Simulation summary

| compound | case | theory | remark | E_vac − E_F [eV] |
|---|---|---|---|---|
| NbCrSe4 | nanosheet, biaxial strain ε_∥ = -1.2% | revPBE | doubtful: the cells may differ in a second way, such as a distortion that only some of them made, so their differences needn't come from the stated change | 5.28 |
| ordered PtS0.5Te0.5 | nanosheet, +1% uniaxial strain along the shortest lattice vector, other dimensions fixed | LDA | doubtful | 4.82 |
| NbVS4 | nanosheet | GGA-PBEsol | - | 6.03 |
| NbHfSe4 | nanosheet, uniaxial ΔL/L_0 = -0.5% along the in-plane direction orthogonal to a shortest lattice vector | GGA-PBEsol | - | 5.00 |
| ScGeInTe4 | nanosheet | HSE06 | doubtful: this k-mesh is coarse for a metal | 5.23 |
| ZrSeTe | nanosheet, uniaxial ΔL/L_0 = +2% along the in-plane direction orthogonal to a shortest lattice vector | WC | doubtful | 4.89 |
| ReSSe | nanosheet, constrained to the WSSe lattice | r²SCAN | doubtful | 4.05 |
| WTe2 | sheet, on the lattice of SnTe2 | AM05 | doubtful | 4.76 |
| SnZrSe4 | nanosheet, biaxial strain ε_∥ = -1% | RPBE | - | 5.65 |
| PbTaSe2S2 | nanosheet | r²SCAN | doubtful | 5.69 |
| C | sheet, +4.8% biaxial strain in its plane | TPSS | - | 4.53 |
| germanium | nanosheet | PBE+D3(BJ) | - | 4.69 |